Computed values

crystal & symmetry & system & method & result \\
\hline
TiPt8 & I4/mmm & -2% [110] uniaxial strain & MEAM (force field) & E(ε) − E(0) 2.834 meV per atom; longitudinal stress in uniaxial tension (+) or compression (−) -2.896 GPa \\
PtPd3P & C2/m & under biaxial strain of +1% in the (001) plane & PET-MAD-S 1.6 (machine-learned potential) & E(ε) − E(0) 2.617 meV per atom; mean in-plane stress σ∥ (positive = tensile) 2.747 GPa \\
ZrPtAl & P-62m & -3% [1-100] uniaxial strain, lateral dimensions fixed & r²SCAN & E(ε) − E(0) 12.29 meV per atom; longitudinal stress in uniaxial tension (+) or compression (−) -7.545 GPa \\
CdHgSSe & P3m1 & -0.8% biaxial strain in the (0001) plane & TPSS & E(ε) − E(0) 0.918 meV per atom; mean in-plane stress σ∥ (positive = tensile) -0.630 GPa \\
In2Ga3As4Sb & I-4m2 & +2% [100] uniaxial strain & PBEsol & E(ε) − E(0) 2.508 meV per atom; longitudinal stress in uniaxial tension (+) or compression (−) 1.602 GPa \\
CaYZn2Ga2 & P-3m1 & +1% biaxial strain in the (0001) plane & PET-MAD-S 1.6 (machine-learned potential) & E(ε) − E(0) 1.806 meV per atom; mean in-plane stress σ∥ (positive = tensile) 1.376 GPa \\
SnGe2SiSe8 & P-4 & under biaxial strain of +0.5% in the (100) plane & r²SCAN & E(ε) − E(0) 0.194 meV per atom; mean in-plane stress σ∥ (positive = tensile) 0.248 GPa \\
BaAg2Ge2 & I4/mmm & +0.8% [100] uniaxial strain & SevenNet-l3i5 (machine-learned potential) & E(ε) − E(0) 0.256 meV per atom; longitudinal stress in uniaxial tension (+) or compression (−) 0.419 GPa \\